Computed values

hexagonal La2O3 (P-3m1) by DFT (r2SCAN) → effective mass of holes in the a–b plane 4.4 m_e, effective mass of holes in the c direction 1.3 m_e
AcCsGeO4 (P21/m, #11) by DFT (r2SCAN) → m_h* (∥ b) 1.2 m_e, hole effective mass along the a axis 8.7 m_e
SbScZr (I4/mmm, #139) by DFT (r2SCAN) → G 41.0 GPa, Young's modulus of elasticity 106 GPa, Poisson ratio (ν) 0.29, theoretical density 6.19 g/cm^3, hydrostatic bulk modulus 84.6 GPa, A_U 0.65
Cs2F5NaOZr (I4mm, #107) by DFT (r2SCAN) → heat of formation -3.4 eV/atom